DFT results

r2SCAN meta-GGA run on tetragonal Mn3Pd12Sb [P4/mmm, No. 123], Sb_Mn^{0} (site 2 of 2), 32-atom supercell, elemental reference states finished: defect formation energy = -0.14 eV
DFT (PBEsol) run on orthorhombic Al2VO5 [Cmcm, No. 63], (001) surface plane, slab thickness = 4.8 Å finished: surface energy = 1.67 J/m²
HSE06 hybrid DFT run on LaV2Si2C [P4/mmm], neutral C vacancy, 24-atom cell, from the pure elements (remark: doubtful: it includes the strain energy of another functional's geometry) finished: defect formation energy = 1.08 eV
HSE06 hybrid DFT run on monoclinic Mg2Cd2S3Se [Cm, No. 8], V_Mg^{0} (next to 4 S), 32-atom supercell, elemental reference states (remark: doubtful: it includes the strain energy of another functional's geometry) finished: defect formation energy = 6.40 eV
rev-vdW-DF2 run on orthorhombic SnSi4C3Ge2 [Imm2, No. 44], two-dimensional structure, 2 layers thick finished: density of states within about 0.2 eV of the Fermi level = 0.181 states/eV per atom
PET-OMAD-S (machine-learned potential) run on monoclinic Ca2In2Bi3 [C2/m, No. 12] (remark: doubtful: it relaxed to a cell whose proportions differ from the given one's by over 8%) finished: shear modulus (Hill average) = 6.38 GPa, Young's modulus (Hill average) = 17.87 GPa, Poisson's ratio (Hill average) = 0.402, longitudinal speed of sound in a polycrystal = 2.372 km/s, transverse speed of sound in a polycrystal = 0.962 km/s, elastic Debye temperature = 101.9 K
PBEsol+SOC run on tetragonal UOSe (uranium oxide selenide) [P4/nmm, No. 129], (100) surface plane, slab thickness = 7.6 Å (remark: doubtful) finished: density of states within about 0.2 eV of the Fermi level = 1.595 states/eV per atom
HSE06 hybrid DFT run on Ti4Nb2Mo [P-1], (001) surface, 6.0 Å film (remark: doubtful: it includes the strain energy of another functional's geometry) finished: surface energy = 2.29 J/m²
DFT (PBEsol) run on LuZnSn2, (100) film, about 8 Å thick, with Y for the outermost Lu finished: mean distance to the nearest neighbour = 2.846 Å, height between the outermost atoms = 6.747 Å, distance from a replaced site to the nearest atom of the rest of the film = 3.004 Å
HSE06 hybrid DFT run on orthorhombic Mg2MnO3 [Immm, No. 71], Al_Mn, sublattice concentration 1/6 (remark: doubtful: the moment doesn't fit the electron count, so bands are partly filled on this k-mesh) finished: calculated widest gap near the Fermi level = 2.422 eV, calculated gap between filled and empty levels = 0.000 eV, net spin moment of the cell = 4.25 μB, largest spin moment on one atom = 4.524 μB
WC run on monoclinic SnGe11 [Pm, No. 6], Al_Ge (site 1 of 11), sublattice concentration 1/44 finished: density of states within about 0.4 eV of the Fermi level = 0.112 states/eV per atom
r2SCAN meta-GGA run on hexagonal Pt2Zn3Sn2 [P63/mmc, No. 194], V_Pt^{0} (11-fold site), supercell size: 42 atoms finished: density of states within about 0.4 eV of the Fermi level = 0.266 states/eV per atom
DFT (PBEsol) run on monoclinic In3Ga3P2Sb4 [Cm, No. 8], Sb_Ga^{0} (next to 2 P and 2 Sb), 36-atom supercell, elemental reference states finished: defect formation energy = 0.93 eV
LDA+U run on orthorhombic Cs2CuMnI5Cl [Fmm2, No. 42] finished: net moment = 0.40 μB per atom
PBEsol+DMFT run on NbSnS2Se2 [P-3m1], Al substituting for Sn, 1 in 4 finished: largest lasting moment of a d shell in the paramagnet = 0.154 μB, largest instantaneous moment of a d shell = 1.700 μB
BLYP run on rhombohedral V2GaC [R-3m, No. 166] finished: density of states within about 0.2 eV of the Fermi level = 0.630 states/eV per atom, mean Fermi velocity = 3.122 10⁵ m/s
DFT (PBEsol) run on LaYO2, (11-20)-oriented slab, thickness: approx. 13 Å, indexing: ordered cell, substitution: Lu for outermost La finished: work function = 2.62 eV
r2SCAN meta-GGA run on WIr2Ga, (110) film, about 10 Å thick, with Al for the outermost Ga finished: calculated band gap = 0.00 eV
DFT (PBEsol) run on Ba2Zn2GeSn [P-6m2] finished: volume = 28.7 Å³ per atom
DFT (PBEsol) run on tetragonal VNi2Ga [I4/mmm, No. 139], (100) surface plane, slab thickness = 3.9 Å finished: calculated band gap = 0.00 eV
WC run on tetragonal Cu2CdSiS4 [I-42m, No. 121] finished: hole mass (harmonic mean over directions) = 0.520 m_e
SG4 run on monoclinic Ni2PtAuBi6 [Pm, No. 6] finished: density of states within about 0.4 eV of the Fermi level = 0.462 states/eV per atom, energy of mixing from NiAuBi3 and NiPtBi3 in the P21/m structure = -2.778 meV/atom
HSE06 hybrid DFT run on tetragonal CaPt2GeSi [P4/nmm, No. 129], Pt_i^{0}, supercell size: 30 atoms finished: density of states within about 0.4 eV of the Fermi level = 0.314 states/eV per atom
r2SCAN meta-GGA run on rhombohedral Ti3Ru4Zn [R-3m, No. 166], (11-20) surface plane, slab thickness = 8.6 Å finished: surface energy = 2.54 J/m²
DFT (PBEsol) run on Ta5Pt [Cmmm], (010) surface, 13.5 Å film finished: surface energy = 3.09 J/m²
PET-MAD-S 1.6 (machine-learned potential) run on monoclinic Ca2Cu2Ga [C2/c, No. 15] finished: volume = 20.5 Å³ per atom
r2SCAN meta-GGA run on cubic ScFeIrRh [F-43m, No. 216], Ir_Sc^{0}, 32-atom supercell, elemental reference states finished: defect formation energy = 2.77 eV
TM run on Ag6InAl [R-3] finished: density of states within about 0.4 eV of the Fermi level = 0.281 states/eV per atom
PET-OMat-S (machine-learned potential) run on triclinic Ca2MnN3 [P-1, No. 2] finished: volume = 13.5 Å³ per atom
r2SCAN meta-GGA run on orthorhombic Ag5CuSn2 [Fmm2, No. 42] finished: density of states within about 0.4 eV of the Fermi level = 0.264 states/eV per atom
mBEEF run on tetragonal YNi2Cu4 [I4/mmm, No. 139], (101) surface plane, slab thickness = 7.6 Å finished: work function = 4.57 eV
r2SCAN+D3(BJ) run on monoclinic HfZrSeO5 [Pm, No. 6] finished: lattice constant a = 4.050 Å, lattice constant b = 3.283 Å, lattice constant c = 7.999 Å, density = 6.722 g/cm³, mean distance to the nearest neighbour = 1.923 Å, mean distance from Hf to its 8 nearest neighbours = 2.160 Å